- tetragonal WB (I4_1/amd): r2SCAN ρ 11.10 g/cc, energy relative to competing phases 1214 meV per atom, cohesive energy Ec 6.24 eV atom⁻¹, electronic DOS g(EF) 0.47 per eV per atom [experiment: WB (phase not stated): density 16 g/cm³ (tetragonal); WB (tetragonal, I41/amd): cohesive energy 7.73 eV per atom (atomization energy from thermochemical data at 298 K)]
- TlAgS (Cmcm): optB86b-vdW ρ 7.49 g/cc, energy relative to competing phases 42 meV per atom